First-principles data

Task: estimate the hybrid DFT (HSE06) result for an O vacancy near the interface of nitrided SiO2 on 4H-SiC(11-20) (0.6 Å into the amorphous SiO2 from interface 1, at a site bonded to 2 Si) (remark: one site in one model; shallow levels aren't counted).
Answer: stable charge with the Fermi level at the VBM of 4H-SiC 2 e and stable charge with the Fermi level at the CBM of 4H-SiC 0.00 e

Task: estimate the hybrid DFT (HSE06) result for the carbon interstitial (C_i) in the vicinity of the Al2O3–4H-SiC(0001) interface (2.8 Å into the amorphous Al2O3 from interface 1, the Si face, (0001), of 4H-SiC against Al2O3, bonded to 1 Al + 2 O at charge +2, bonded to 2 Al + 1 H + 1 O at charge -2) (remark: one site in one model; shallow levels aren't counted; its rebonding leaves an atom further out short of a bond; the defect moves or rebonds away from this site; its depth differs with its charge).
Answer: stable charge with the Fermi level at the VBM of 4H-SiC 2 e and stable charge with the Fermi level at the CBM of 4H-SiC -2 e